First-principles data

We ran r²SCAN on the recoil ejection of Cl from the surface of rearranged form of amorphous Si3N4 with NH2 and NH, then modified (added HCl: 0.9 per nm²) (kick along the outward normal to the Cl atom, which has 1 Cl-Si bond to the surface and lies 0.42 Å below the highest atom, 1.16 nm² cell at 0 K) (remark: a learned potential made the glass) and found that its Cl–Si bond length to the surface before the recoil is 2.08 Å, its atoms-in-molecules (AIM) charge on the kicked Cl before the impulse is -0.79 e and its mean partial charge from Bader analysis on the silicon attached to it before momentum transfer is 3.03 e.